First-principles data

According to r2SCAN, ScPd6Cu in P4/mmm has an electrons per atom (filled shells, Sc 3d) of 1.7, a band centre from the Fermi level (filled shells, Sc 3d) of -2.71 eV, an electrons per atom (filled shells, Pd 4d) of 9.3, a band centre from the Fermi level (filled shells, Pd 4d) of -2.69 eV, an electrons per atom (filled shells, Cu 3d) of 9.8 and a band centre from the Fermi level (filled shells, Cu 3d) of -2.04 eV. According to r2SCAN, Y2Pt5Ga in I4mm, #107 has an electrons per atom (filled shells, Y 4d) of 2.1, a band centre from the Fermi level (filled shells, Y 4d) of -3.71 eV, an electrons per atom (filled shells, Pt 5d) of 9.0, a band centre from the Fermi level (filled shells, Pt 5d) of -3.51 eV, an electrons per atom (filled shells, Ga 4s) of 1.3 and a band centre from the Fermi level (filled shells, Ga 4s) of -6.83 eV. At the r2SCAN+rVV10 level, Ac2HgO2S2 in P-3m1, #164 shows an electrons per atom (filled shells, Hg 5d) of 9.9, a band centre from the valence band top (filled shells, Hg 5d) of -6.49 eV, an electrons per atom (filled shells, Ac 6d) of 1.3, a band centre from the valence band top (filled shells, Ac 6d) of -2.16 eV, an electrons per atom (filled shells, Ac 5f) of 0.4 and a band centre from the valence band top (filled shells, Ac 5f) of -1.64 eV. According to r2SCAN, LiTl3Mo2O8 in P6_3mc, #186 has an electrons per atom (filled shells, Tl 6s) of 1.8, a band centre from the valence band top (filled shells, Tl 6s) of -2.54 eV, an electrons per atom (filled shells, Tl 6p) of 0.5, a band centre from the valence band top (filled shells, Tl 6p) of -2.79 eV, an electrons per atom (filled shells, Mo 4d) of 3.5 and a band centre from the valence band top (filled shells, Mo 4d) of -3.80 eV. At the r2SCAN level, Hf5Sn3Se in P6_3/mcm, #193 shows an electrons per atom (filled shells, Hf 5d) of 3.2, a band centre from the Fermi level (filled shells, Hf 5d) of -2.52 eV, an electrons per atom (filled shells, Sn 5s) of 1.3, a band centre from the Fermi level (filled shells, Sn 5s) of -8.41 eV, an electrons per atom (filled shells, Sn 5p) of 3.0 and a band centre from the Fermi level (filled shells, Sn 5p) of -3.26 eV. According to r2SCAN, ScHf5C6 in C2/m, #12 has an electrons per atom (filled shells, Sc 3d) of 1.8, an electrons per atom (filled shells, Hf 5d) of 2.8, an electrons per atom (filled shells, C 2p) of 3.3 and a band centre from the Fermi level (filled shells, C 2p) of -2.26 eV. At the r2SCAN level, VRh6Pt in P4/mmm, #123 shows an electrons per atom (filled shells, V 3d) of 3.7, a band centre from the Fermi level (filled shells, V 3d) of -2.29 eV, an electrons per atom (filled shells, Rh 4d) of 8.2, a band centre from the Fermi level (filled shells, Rh 4d) of -3.05 eV, an electrons per atom (filled shells, Pt 5d) of 8.8 and a band centre from the Fermi level (filled shells, Pt 5d) of -3.84 eV. At the r2SCAN+rVV10 level, NaSnAsSe3 in P2_1/m, #11 shows an electrons per atom (filled shells, Sn 5s) of 1.8, a band centre from the valence band top (filled shells, Sn 5s) of -5.90 eV, an electrons per atom (filled shells, Sn 5p) of 1.8, an electrons per atom (filled shells, As 4s) of 1.9, a band centre from the valence band top (filled shells, As 4s) of -10.60 eV and an electrons per atom (filled shells, As 4p) of 2.7. According to r2SCAN, Y8Al3Ge9 in C2/m has an electrons per atom (filled shells, Ge 4p) of 2.9 and a band centre from the Fermi level (filled shells, Ge 4p) of -2.77 eV. At the r2SCAN level, KTlUO4 in I4mm, #107 shows an electrons per atom (filled shells, U 6d) of 1.8, a band centre from the valence band top (filled shells, U 6d) of -3.52 eV, an electrons per atom (filled shells, U 5f) of 2.5, a band centre from the valence band top (filled shells, U 5f) of -2.00 eV, an electrons per atom (filled shells, O 2p) of 4.6 and a band centre from the valence band top (filled shells, O 2p) of -2.22 eV. At the r2SCAN level, ordered Hf0.5Zr1.5Cu in P4/mmm, #123 shows an electrons per atom (filled shells, Hf 5d) of 3.0, a band centre from the Fermi level (filled shells, Hf 5d) of -1.38 eV, an electrons per atom (filled shells, Zr 4d) of 3.2, a band centre from the Fermi level (filled shells, Zr 4d) of -1.78 eV, an electrons per atom (filled shells, Cu 3d) of 9.6 and a band centre from the Fermi level (filled shells, Cu 3d) of -3.41 eV. According to r2SCAN, Sc6Ni5Rh in Cmmm has an electrons per atom (filled shells, Sc 3d) of 1.9, a band centre from the Fermi level (filled shells, Sc 3d) of -2.28 eV, an electrons per atom (filled shells, Ni 3d) of 8.9, a band centre from the Fermi level (filled shells, Ni 3d) of -2.08 eV, an electrons per atom (filled shells, Rh 4d) of 8.5 and a band centre from the Fermi level (filled shells, Rh 4d) of -2.97 eV. At the r2SCAN+rVV10 level, CuPd5Te8 in F-43m, #216 shows an electrons per atom (filled shells, Te 5p) of 4.2 and a band centre from the Fermi level (filled shells, Te 5p) of -3.52 eV. According to r2SCAN, LaRhGa4 in Pmma, #51 has an electrons per atom (filled shells, Ga 4s) of 1.1, a band centre from the Fermi level (filled shells, Ga 4s) of -6.78 eV, an electrons per atom (filled shells, Ga 4p) of 2.0 and a band centre from the Fermi level (filled shells, Ga 4p) of -3.67 eV. At the r2SCAN+rVV10 level, Cs4Ge3Br10 in I4/mmm, #139 shows an electrons per atom (filled shells, Cs 5p) of 6.0, a band centre from the valence band top (filled shells, Cs 5p) of -8.58 eV, an electrons per atom (filled shells, Ge 4s) of 1.9, a band centre from the valence band top (filled shells, Ge 4s) of -7.31 eV, an electrons per atom (filled shells, Ge 4p) of 1.7 and an electrons per atom (filled shells, Br 4p) of 5.5. At the r2SCAN level, Cu7GaAl4 in P-1, #2 shows an electrons per atom (filled shells, Al 3p) of 2.6 and a band centre from the Fermi level (filled shells, Al 3p) of -4.52 eV. According to r2SCAN, ZrTi2TaN4 in P2/m, #10 has an electrons per atom (filled shells, Zr 4d) of 2.5, a band centre from the Fermi level (filled shells, Zr 4d) of -4.66 eV, an electrons per atom (filled shells, Ti 3d) of 2.5, a band centre from the Fermi level (filled shells, Ti 3d) of -3.87 eV, an electrons per atom (filled shells, Ta 5d) of 3.2 and a band centre from the Fermi level (filled shells, Ta 5d) of -4.66 eV. According to r2SCAN, CrRhP in Pnma, #62 has an electrons per atom (filled shells, Cr 3d) of 5.0, a band centre from the Fermi level (filled shells, Cr 3d) of -2.33 eV, an electrons per atom (filled shells, Rh 4d) of 8.2, a band centre from the Fermi level (filled shells, Rh 4d) of -3.83 eV, an electrons per atom (filled shells, P 3p) of 3.6 and a band centre from the Fermi level (filled shells, P 3p) of -5.58 eV. According to r2SCAN, AuGeTeO6 in C2/c has an electrons per atom (filled shells, Au 5d) of 9.2, a band centre from the valence band top (filled shells, Au 5d) of -2.70 eV, an electrons per atom (filled shells, Ge 4s) of 0.6, a band centre from the valence band top (filled shells, Ge 4s) of -9.03 eV, an electrons per atom (filled shells, Ge 4p) of 0.9 and a band centre from the valence band top (filled shells, Ge 4p) of -5.96 eV. According to r2SCAN, YPd2GeSi in P4/nmm has an electrons per atom (filled shells, Y 4d) of 2.0, a band centre from the Fermi level (filled shells, Y 4d) of -2.55 eV, an electrons per atom (filled shells, Pd 4d) of 9.2, a band centre from the Fermi level (filled shells, Pd 4d) of -4.04 eV, an electrons per atom (filled shells, Ge 4s) of 1.4 and a band centre from the Fermi level (filled shells, Ge 4s) of -8.89 eV. At the r2SCAN level, Ba3OsO6 in P-1, #2 shows an electrons per atom (filled shells, Ba 5p) of 5.8, a band centre from the Fermi level (filled shells, Ba 5p) of -12.19 eV, an electrons per atom (filled shells, Os 5d) of 5.0, a band centre from the Fermi level (filled shells, Os 5d) of -5.17 eV, an electrons per atom (filled shells, O 2p) of 5.1 and a band centre from the Fermi level (filled shells, O 2p) of -3.19 eV. At the r2SCAN+U level, EuCu3Fe4O12 in Im-3, #204 shows an electrons per atom (filled shells, Fe 3d) of 5.6, a band centre from the valence band top (filled shells, Fe 3d) of -5.55 eV, an electrons per atom (filled shells, O 2p) of 5.0 and a band centre from the valence band top (filled shells, O 2p) of -2.99 eV. According to r2SCAN, Cu3S2F2 in P2_1/c, #14 has an electrons per atom (filled shells, Cu 3d) of 9.4, a band centre from the Fermi level (filled shells, Cu 3d) of -2.61 eV, an electrons per atom (filled shells, S 3p) of 4.7, a band centre from the Fermi level (filled shells, S 3p) of -3.58 eV, an electrons per atom (filled shells, F 2p) of 5.7 and a band centre from the Fermi level (filled shells, F 2p) of -5.19 eV. According to r2SCAN, La2HfO5 in C2/c, #15 has an electrons per atom (filled shells, La 5d) of 1.1, a band centre from the valence band top (filled shells, La 5d) of -2.19 eV, an electrons per atom (filled shells, La 4f) of 0.2, a band centre from the valence band top (filled shells, La 4f) of -1.25 eV, an electrons per atom (filled shells, Hf 5d) of 1.7 and a band centre from the valence band top (filled shells, Hf 5d) of -2.59 eV.